Computed values

| formula | symmetry | system | method | remark | result | experiment |
|---|---|---|---|---|---|---|
| monoclinic Nb₁₂WO₃₃ | - | holes | HSE06 + SOC | The holes are so heavy that they may hop rather than move in bands, which the calculation assumes | Seebeck coefficient at 300 K (doping 1e+18 per cm³) 695 μV/K; Seebeck coefficient at 300 K (doping 1e+19 per cm³) 497 μV/K; Seebeck coefficient at 300 K (doping 1e+20 per cm³) 299 μV/K; Seebeck coefficient at 300 K (doping 1e+21 per cm³) 112 μV/K | - |
| Pb2TeO5 | C2/c | - | DFT (r2SCAN) | - | energy above hull 0.0 meV/atom; cohesive energy 4.02 eV/atom; density 8.70 g/cm³; formation energy with spin-orbit coupling -1.167 eV/atom | density = 8.806 g/cm³ (ottoite, calculated from X-ray cell) |
| Sr₆AlRu₂O₁₂ | C2/m, #12 | - | DFT (r2SCAN) | - | mean phonon frequency (Sr) 139 cm-1; mean phonon frequency (Al) 377 cm-1; mean phonon frequency (Ru) 264 cm-1; mean phonon frequency (O) 380 cm-1 | - |
| Li₂ThP₂ | P3̄m1, #164 | - | DFT (r2SCAN) | - | mean phonon frequency (Li) 317 cm-1; mean phonon frequency (Th) 98 cm-1; mean phonon frequency (P) 239 cm-1 | - |